Calculated properties

Compound  Symmetry  Theory  Mean C Bader volume [Å3]  Mean H Bader volume [Å3]  Mean N Bader volume [Å3]  Mean F Bader volume [Å3]
monoclinic C16H12F4N2  P21/c  r²SCAN+rVV10  9.4  6.5  15.1  15.6